First-principles data

orthorhombic W$_2$Pt$_3$Pd (Pmm2) by r²SCAN -> density of states within about 0.4 eV of the Fermi energy 0.503 states/eV per atom
tetragonal Pt$_{12}$PdIn$_3$ (P4/mmm), Ge$_\text{In}$ (site 1 of 2), sublattice concentration 1/6 by r2SCAN+D3(BJ) (remark: doubtful: it includes the strain energy of another functional's geometry) -> ΔE$_{sub}$ 0.9 eV
ZrAu2Al (Fm-3m) by BLYP -> density of states within about 0.4 eV of the Fermi energy 0.360 states/eV per atom
cubic CaPtPdIn (F$\bar{4}$3m) by OFR2 -> density of states within about 0.4 eV of the Fermi energy 0.453 states/eV per atom
monoclinic Cu$_8$Li$_5$Zn (C2/m) by GGA-PBEsol -> bulk modulus B 84 GPa
trigonal Sn$_2$GeSi$_9$ (P3m1), V$_\text{Sn}^{×}$ (next to 3 Ge and 1 Si), pure-element reservoirs, 48-atom supercell by mBEEF (remark: doubtful: it includes the strain energy of another functional's geometry) -> defect formation energy 1.9 eV
rhombohedral Hf$_4$IrCo$_3$ (R$\bar{3}$m), Co$_\text{Ir}^{×}$, 32-atom host supercell by PBEsol+DMFT -> highest long-lived on-site d-electron moment in the paramagnetic (PM) phase 0.721 μ_B, maximum equal-time d-shell moment 1.550 μ_B
YI$_3$, V$_\text{Y}^{×}$ in a sheet, 32-atom host supercell by LDA (remark: doubtful) -> cell spin magnetic moment 0.479 μ_B, highest spin moment of any atom 0.127 μ_B
Zr4FeCo (I422), Hf substituting for Zr, 1 in 16 by SOGGA (remark: doubtful: it includes the strain energy of another functional's geometry) -> ΔE$_{sub}$ -0.1 eV
tetragonal ZrTiCoPd (P4mm) by MS-PBEl -> density of states within about 0.2 eV of the Fermi energy 0.867 states/eV per atom, average Fermi velocity 2.871 10⁵ m/s
hexagonal Zr$_6$GaAl (P$\bar{6}$m2), V$_\text{Zr}^{×}$ (site 1 of 2), 24-atom host supercell by r2SCAN+SOC -> density of states within about 0.4 eV of the Fermi energy 0.889 states/eV per atom
NbWS$_2$Te$_2$, two-dimensional structure by HISS -> density of states within about 0.4 eV of the Fermi energy 0.403 states/eV per atom
rhombohedral Ti$_2$AlC (R3m), Al$_\text{Ti}^{×}$ (site 1 of 2), 64-atom host supercell by GGA-PBEsol -> density of states within about 0.4 eV of the Fermi energy 0.439 states/eV per atom
Mg15Rh3Cu2Hg (C2/m) by HSE06 -> V/N 20 Å3/atom
tetragonal RhAu$_4$ (I4/m), (101)-oriented surface, thickness t = 10.2 Å by r²SCAN -> surface formation energy 1.4 J m-2
monoclinic Sr$_6$Te$_3$S$_2$Se (C2) by r²SCAN -> harmonic average of the effective mass of holes over crystal directions 0.473 m0, ΔE$_{mix}$ vs. C2/m Sr$_6$S$_5$Se and C2/m Sr$_6$Te$_5$Se 38.40 meV/atom